Simulation summary

At the ωB97M-V//r2SCAN+rVV10 level, SiMe3(NMe2) adsorbed on amorphous Al2O3 with 7.2 F per nm² (undissociated, 0.90 molecules/nm²) (remark: not checked against measurements; one small patch, and a learned potential made the glass; the surface is metastable, as it has a lower form; a bond of the surface opens) shows a ΔE_ads (negative means binding) of -2.00 eV.

At the rev-vdW-DF2 level, BCl3 on a (2×1)-O overlayer at threefold hollows on Mo(110), θ_O = 1/2 ML (undissociated, 0.89 molecules/nm²) (remark: not checked against measurements; at best metastable, as a reacted form is lower in r2SCAN+rVV10) shows a ΔE_ads (negative means binding) of -0.42 eV.

At the r2SCAN+rVV10 level, SiH3(NMe2) adsorbed on Ge(100)-(2×1), with one Cl on each dimer atom (undissociated, 0.78 molecules/nm²) (remark: not checked against measurements; at best metastable, as a reacted form is lower in r2SCAN+rVV10) shows a ΔE_ads (negative means binding) of -0.33 eV.

At the optB88-vdW//rev-vdW-DF2 level, atomic I adsorbed on Ru/Si-terminated CsCl-type RuSi(110) precovered with 2.9 Me-amd per nm² (1.7 nm² cell, Me-amd: N,N'-dimethylacetamidinate) (remark: the same calculation in rev-vdW-DF2 missed its lab check on clean surfaces; the layer rearranges into a higher form than its reference, and a lower one may exist) shows a binding energy to the surface (negative if bound) of -2.69 eV.

At the r2SCAN+rVV10 level, Ga(NMe2)3 adsorbed on amorphous InGaZnO4 with 6.9 OH per nm² (undissociated, 0.86 molecules/nm²) (remark: not checked against measurements; one small patch, and a learned potential made the glass; counts from the monomer, though the vapour can be largely dimers; the surface is metastable, as it has a lower form; a bond of the surface opens) shows a ΔE_ads (negative means binding) of -2.91 eV.

According to r2SCAN+rVV10, pyridine adsorbed on a free monolayer of h-BN (undissociated, 0.74 molecules/nm²) (remark: not checked against measurements) has a ΔE_ads (negative means binding) of -0.44 eV.

At the r2SCAN+rVV10//rev-vdW-DF2 level, Al(N(CH3)2)2Cl adsorbed on Al-terminated θ-CuAl2(001) (remark: the same calculation in rev-vdW-DF2 missed its lab check) shows a binding energy to the surface (negative if bound) of -3.05 eV and an E_form (ref. Al(s), CH4(g), NH3(g), HCl(g), H2(g)) of -0.41 eV.

According to RPBE-D3//r2SCAN+rVV10, SH adsorbed on α-cristobalite SiO2(101) with 4.9 single silanols per nm² (coverage 0.61 per nm², intact) (remark: the same calculation in r2SCAN+rVV10 missed its lab check) has a ΔE_ads (negative means binding) of -0.33 eV.

According to ωB97M-V//r2SCAN+rVV10, AlHMe2 adsorbed on Si0.5Ge0.5(100)-(2×1), with one H on each dimer atom (undissociated, 0.82 molecules/nm²) (remark: not checked against measurements; one random arrangement of the alloy; counts from the monomer, though the vapour can be largely dimers) has a ΔE_ads (negative means binding) of -0.80 eV.

At the RPA+rSE@PBEsol//r2SCAN+rVV10 level, HF adsorbed on the (0001) face of β-Si3N4 carrying 6.0 × 10¹⁴ cm⁻² NH2 and 6.0 × 10¹⁴ cm⁻² NH (undissociated, 0.67 molecules/nm²) (remark: not checked against measurements) shows a ΔE_ads (negative means binding) of -0.70 eV.

According to rev-vdW-DF2, MoO2Cl2 adsorbed on bare Cu(100) (coverage 0.99 per nm², intact) (remark: the same calculation in r2SCAN+rVV10 missed its lab check; at best metastable, as a reacted form is lower in r2SCAN+rVV10) has a ΔE_ads (negative means binding) of -1.47 eV.

According to r2SCAN+rVV10, HfCl4 adsorbed on bare zinc-blende ZnS(110) (undissociated, 0.82 molecules/nm²) (remark: this method missed its lab check) has a ΔE_ads (negative means binding) of -1.32 eV.

At the HSE06-D3//r2SCAN+rVV10 level, ZrCp(NMe2)3 adsorbed on 4H-SiC(0001), with one OH on each top Si atom (undissociated, 1.02 molecules/nm²) (remark: not checked against measurements; an idealized termination) shows a ΔE_ads (negative means binding) of -0.82 eV.

At the HSE06-D3//r2SCAN+rVV10 level, ZrCl4 adsorbed on bare InP(110) (coverage 0.68 per nm², intact) (remark: the same calculation in r2SCAN+rVV10 missed its lab check) shows a ΔE_ads (negative means binding) of -1.81 eV.

At the RPA+rSE@PBEsol//r2SCAN+rVV10 level, HNMe2 adsorbed on fluorinated monoclinic HfO2(-111), with 18.3 F per nm² (undissociated, 0.76 molecules/nm²) (remark: not checked against measurements; the surface is metastable, as it has a lower form; a bond of the surface opens) shows a ΔE_ads (negative means binding) of -1.46 eV.

At the optB88-vdW//rev-vdW-DF2 level, CH3CHCH2 adsorbed on Si-terminated PtSi(011) (axes b < a < c) (remark: the same calculation in rev-vdW-DF2 missed its lab check) shows a binding energy to the surface (negative if bound) of -1.71 eV and an E_form using CH4 gas and H2 gas as references of 1.09 eV.

According to r2SCAN+rVV10//rev-vdW-DF2, the C2H6 adsorbate on the Si termination of HfSi(210) (axis convention b < c < a) (remark: the same calculation in rev-vdW-DF2 missed its lab check) has a binding energy to the surface (negative if bound) of -0.48 eV and an E_form using CH4 gas and H2 gas as references of 0.32 eV.

At the RPBE-D3//r2SCAN+rVV10 level, aniline adsorbed on a free sheet of graphene (coverage 0.77 per nm², intact) shows a ΔE_ads (negative means binding) of -0.51 eV.

At the RPBE-D3//r2SCAN+rVV10 level, RuCpEt(CO)2 adsorbed on Si(100)-(2×1), with one Cl on each dimer atom (undissociated, 0.85 molecules/nm²) (remark: not checked against measurements) shows a ΔE_ads (negative means binding) of -0.44 eV.

At the rev-vdW-DF2 level, SiI3N(CH3)2 adsorbed on Mo/Si-terminated tetragonal MoSi2(110) (remark: this method missed its lab check) shows a binding energy to the surface (negative if bound) of -2.88 eV and a formation energy referenced to gas-phase CH4, NH3, SiH4, HI and H2 of -3.54 eV.

According to rev-vdW-DF2, RuF4 on Ru(0001) (remark: this method missed its lab check; some starts fell apart, so it may be short-lived) has a binding energy to the surface (negative if bound) of -4.07 eV and an energy of formation from Ru(s), HF(g) and H2(g) of 0.00 eV.

At the r2SCAN+rVV10 level, MoOCl4 on clean TiN(100) (undissociated, 0.86 molecules/nm²) (remark: this method missed its lab check; partly dissociated, with a bond stretched by over 18%) shows a ΔE_ads (negative means binding) of -6.11 eV.

According to r2SCAN+rVV10//rev-vdW-DF2, Al(C2H5)Cl2 adsorbed on the Al/Rh-terminated RhAl(110) surface (remark: the same calculation in rev-vdW-DF2 missed its lab check) has a binding energy to the surface (negative if bound) of -2.20 eV and an E_form using solid Al and CH4, HCl and H2 gases as references of -2.87 eV.

According to r2SCAN+rVV10//rev-vdW-DF2, CH3CH(CH3)NCHCHNC(CH2)CH3 on Ni-terminated δ-Ni2Si(100), indexed with b < a < c (remark: the same calculation in rev-vdW-DF2 missed its lab check) has a binding energy to the surface (negative if bound) of -3.56 eV and an energy of formation from CH4(g), NH3(g) and H2(g) of 7.32 eV.